First-principles data

RPBE gives an O dangling bond (backed by one Si) near the interface of SiO2 on the polar faces of 4H-SiC (3.3 Å into the amorphous SiO2 from interface 1, the Si face, (0001), of 4H-SiC against SiO2, total charge 0, reaction: O-H → bare O + H on a nearby anion) (remark: one path at one site in one model; not checked against measurements) a forward barrier of 2.42 eV.